Computed values

At the r²SCAN level, ordered Hf0.5Ti1.5Rh in P4mm shows a volume of 16.1 Å³/atom.
According to r²SCAN, Pd6MgY5 in Immm has a states at the Fermi level of 0.53 per eV per atom.
According to r²SCAN, ScY2LaS4 in P2/m has a permittivity at 633 nm (ε1) of -5.2 and a permittivity at 633 nm (ε2) of 2.2.
According to r2SCAN+rVV10, C11H6O3 in C2/c has a mean Bader basin volume (C) of 9.7 Å³, a mean Bader basin volume (H) of 6.5 Å³ and a mean Bader basin volume (O) of 16.4 Å³.